Simulation summary

Ni2Al3 [P-3m1, no. 164], vacancy-mediated migration of W, on Al's site, paired with a vacancy of Al by RPBE on r2SCAN geometries (remark: the same calculation in r2SCAN missed its lab check) -> Q at fixed vacancy concentration 0.90 eV
a single Rh adatom at a B step (with a triangular microfacet) of Ir(111) by r2SCAN+rVV10 (remark: the program warned about an electronic state) -> nearest-neighbor Ir distance at the step foot 2.53 Å, Bader net atomic charge at the bottom of the step 0.08 e, magnitude of the Hirshfeld spin moment at the step's foot 0.00 μB